According to rev-vdW-DF2, BF2 adsorbed on Ir(211) has a shortest interfacial B–Ir bond, adsorbate B to surface Ir of 2.10 Å and a F–B bond length in the adsorbate of 1.34 Å.